Simulation summary

At the rev-vdW-DF2 level, the CH3NCCH2 adsorbate on Ru(10-11) shows a shortest C-Ru distance (adsorbate C, surface Ru) of 2.07 Å, a shortest N-Ru distance (adsorbate N, surface Ru) of 2.08 Å, a longest C–H bond in the adsorbed species of 1.10 Å, a length of the C–C bond in the adsorbed state of 1.43 Å and a longest C–N bond in the adsorbed species of 1.47 Å.